Tl2Cu2HfSe4 [C2/m], (010) surface, 5.8 Å film
functional: GGA-PBEsol
EA: 3.84 eV

PtSbSe [No. 31], (100)-oriented surface, thickness t = 10.2 Å
functional: PET-OMat-S (machine-learned potential)
surface energy σ: 0.60 J/m2

FeCo3 [P4/nmm], neutral Co vacancy (next to 9 Co and 5 Fe), 32-atom cell, Fe-rich
functional: r²SCAN
formation energy E_f: 1.83 eV

LiAc2FeO6 [Fm-3m], neutral Li-on-Fe antisite, 40-atom cell
functional: r²SCAN
remark: not the ground state
total magnetic moment per cell: 5 Bohr magnetons
maximum site-projected spin moment: 2.489 Bohr magnetons

SrLaAsS [No. 160], neutral native sulfur interstitial, 28-site supercell
functional: DFT-LDA
calculated maximum bandgap in the neighbourhood of the Fermi energy: 0.747 eV
calculated energy gap between occupied and unoccupied states: 0.747 eV

Ti3Co2Ga3 [No. 189], (10-10)-oriented surface, thickness t = 17.1 Å
functional: r2SCAN+rVV10
E_vac − EF: 4.16 eV

TbZn3 [No. 62], (001)-oriented surface, thickness t = 4.9 Å
functional: EV93
E_vac − EF: 2.62 eV

Zr5Sn3P [No. 193], antimony incorporated on the tin sublattice, 1 out of 12
functional: r2SCAN+rVV10
density of states within about 0.4 eV of the Fermi energy: 0.457 states/eV per atom